Computed values

DFT (r2SCAN) gives Mg on Si's site in 3C-SiC (F-43m) (charge -2) a distance between Mg and its 4 nearest C neighbours of 2.08 angstrom and a harmonic magnesium–carbon stretch constant for the 4 closest carbon atoms of 7.4 eV/Å².